{"compound": "SrZnSi", "space_group": "I41md", "method": "PET-MAD-S 1.6 (machine-learned potential)", "frequency of the lowest Γ-point optical mode (negative values denote imaginary frequencies) [cm^-1]": 99.83}
{"compound": "Ti2TaNbCu8", "space_group": "C2/m", "method": "PET-OMAD-S (machine-learned potential)", "V/N [Å3/atom]": 13.0}